Computed values

TASK run on an O vacancy with added N near the interface of monoclinic HfO2(001) on amorphous SiO2, 0.5 Å into the monoclinic HfO2 from interface 2 (remark: one site in one model; involves a charge at which the stack's own anions bond to each other; the same calculation in HSE06 missed its lab check) finished: E_t − E_V (+2/+1, m-HfO2) = 0.37 eV, E_t − E_V (+2/0, m-HfO2) = 0.43 eV, E_t − E_V (+1/0, m-HfO2) = 0.48 eV
r²SCAN run on amorphous oxide of In and Ga in the atomic ratio 1:2, O atom (bonded to 1 In and 2 Ga; 2.38 Å from the defect) at an O vacancy (charge +2; the missing O was bonded to 3 Ga; nearest metals Ga at 1.9 Å, Ga at 2.1 Å, Ga at 2.4 Å, Ga at 3.1 Å and In at 3.3 Å) (remark: such values missed their lab check; a learned potential made the glass) finished: ¹⁷O quadrupole coupling constant (C_Q) = 4.18 MHz, asymmetry parameter η of the electric field gradient tensor = 0.75
PBEsol run on diffusion of the pair of substitutional P and a vacancy on Ru sites along the Σ7 (321)[-111] symmetric tilt grain boundary in CsCl-type RuAl (remark: not checked against measurements; the defect's lowest form includes an antisite, and might come apart; a path might leave an antisite behind) finished: activation energy for migration along [-111] = 2.97 eV, activation energy for migration along [1-45] = 2.97 eV, migration barrier along the easiest direction, referenced to bulk = 0.48 eV, migration barrier in the easiest direction minus the bulk's, plus the segregation energy = -2.22 eV
HSE06 run on an O vacancy with added N near the interface of amorphous SiO2 on amorphous InGaZnO4, 1.3 Å into the amorphous InGaZnO4 from interface 1 (remark: one site in one model; a lower structure may be missing; the passivant doesn't stay bonded at the defect; includes a wider rearrangement of the stack; an unsure charge correction; not checked against measurements) finished: dissociation energy for release of a free N atom, E_F = E_VBM of a-InGaZnO4 = 8.10 eV, energy gain on capture of a free N atom (positive if bound), Fermi level at the centre of the a-InGaZnO4 gap = 4.16 eV